First-principles data

ZrOsSi (space group Pnma) / DFT (r2SCAN) / average Zr Bader charge 1.69 e / average Os Bader charge -1.70 e / average Si Bader charge 0.01 e
Tc3Se4Cl (space group P-1) / r2SCAN+rVV10 / average Tc Bader charge 0.71 e / average Se Bader charge -0.40 e / average Cl Bader charge -0.54 e
Cs2NaLi2I5 (space group C2/m) / r2SCAN+rVV10 / average Cs Bader charge 0.82 e / average Na Bader charge 0.87 e / average Li Bader charge 0.89 e / average I Bader charge -0.86 e
ScMgRhAu (space group F-43m) / DFT (r2SCAN) / average Sc Bader charge 1.64 e / average Mg Bader charge 1.59 e / average Rh Bader charge -1.50 e / average Au Bader charge -1.72 e